At the SevenNet-0 (machine-learned potential) level, an Ag substitutional on Pd (Ag_Pd) in ZrPd2O6 (zirconium palladium oxide) (P-31m) (site fraction 1/6) shows a substitution energy of 1.71 eV. At the r2SCAN level, a Sn substitutional on Fe (Sn_Fe) in ferric arsenate (FeAsO4) (C2) (site fraction 1/4) shows a substitution energy of 1.12 eV. At the r2SCAN level, a Ta substitutional on Co (Ta_Co) in fct CoPt (site fraction 1/16) shows a substitution energy of -1.78 eV. At the PBEsol level, a Zn substitutional on Pt (Zn_Pt) in intermetallic MnPtCu2 (P4/mmm) (site fraction 1/8) shows a substitution energy of 1.21 eV. At the LDA level, a Cd substitutional on Al (Cd_Al) (site 1 of 2) in defect chalcopyrite HgAl2S4 (site fraction 1/10) (remark: doubtful: it includes the strain energy of another functional's geometry) shows a substitution energy of 3.13 eV. According to r2SCAN+D3(BJ), a Fe substitutional on vanadium (Fe_V) (next to 6 Se) in Mo2V2S3Se5 (P3m1) (site fraction 1/6) (remark: doubtful) has a substitution energy of 1.57 eV. At the HSE06 level, Sn substituting for Sb in Sr2Pd4P3Sb (P-4m2) (1 in 4) shows a substitution energy of 0.11 eV. According to BEEF-vdW, Te substituting for Ga (site 1 of 2) in monoclinic Ga2S3 (Cc) (1 in 24) (remark: doubtful: it includes the strain energy of another functional's geometry) has a substitution energy of 3.28 eV.